Computed values

[r2SCAN+U+rVV10] NiFe2Br8 [C2/m]: electron effective mass = 17.00 mₑ